Simulation summary

According to LDA+U, Ba2Ag2ZnO2Se2 (I4/mmm) has a directionally averaged hole effective mass (harmonic mean) of 0.272 m0. At the r2SCAN level, FrK2NbO4 (I-42m) (+3% [110]/[001] shear strain) shows a directionally averaged hole effective mass (harmonic mean) of 2.917 m0, a total energy per atom referenced to zero strain of 0.663 meV atom⁻¹ and a shear stress of 0.338 GPa. Experimentally, unstrained SnSe (orthorhombic, distorted NaCl, Pnma) has a hole mass of 0.15 m_e. At the vdW-DF-C09 level, SnSe (P21/m) (-1% [100] uniaxial strain) (remark: doubtful) shows a directionally averaged hole effective mass (harmonic mean) of 0.171 m0. According to LDA, C6Cl6 (P21/c) (remark: doubtful) has a directionally averaged hole effective mass (harmonic mean) of 1.589 m0. According to r2SCAN, Ba5Bi2OSe (P4/mmm) has a directionally averaged hole effective mass (harmonic mean) of 0.235 m0, an arithmetic mean of the Voigt and Reuss shear moduli of 20.93 GPa, a polycrystalline Young's modulus (Hill) of 52.36 GPa, a C11 of 67.15 GPa and a C12 of 19.12 GPa. At the PBEsol level, ZnAl3AsTe4 (P1) shows a directionally averaged hole effective mass (harmonic mean) of 0.280 m0. According to r2SCAN, Pb5Zn2Se2Te5 (R3m) has a directionally averaged hole effective mass (harmonic mean) of 1.070 m0. At the r2SCAN level, MnCoF6 (R-3) (remark: doubtful) shows a directionally averaged hole effective mass (harmonic mean) of 3.252 m0. According to PBEsol+D3(BJ), BiSF (P3m1) has a directionally averaged hole effective mass (harmonic mean) of 0.699 m0. According to AK13, MgZn5S4Se2 (P3m1) (pressurized to 4 GPa) has a directionally averaged hole effective mass (harmonic mean) of 0.589 m0. At the LDA level, SbN9 (R-3) shows a directionally averaged hole effective mass (harmonic mean) of 1.682 m0. At the r2SCAN level, BeHgZnCdS4 (Cm) shows a directionally averaged hole effective mass (harmonic mean) of 0.403 m0. At the MGGAC level, n-butane (C4H10) (biaxial ε∥ = -1.2%, (001) plane) (remark: doubtful) shows a directionally averaged hole effective mass (harmonic mean) of 3.214 m0. According to WC, chalcopyrite MgSiN2 (I-42d) (biaxial ε∥ = +2.4%, (001) plane) (remark: doubtful) has a directionally averaged hole effective mass (harmonic mean) of 2.198 m0. At the r2SCAN level, SiO2 (P6222) (+1.6% [0001] uniaxial strain) (remark: doubtful) shows a directionally averaged hole effective mass (harmonic mean) of 2.521 m0. According to GLLB-SC, In5AlP6 (Pm) (biaxial ε∥ = +1.5%, (010) plane) has a directionally averaged hole effective mass (harmonic mean) of 0.222 m0.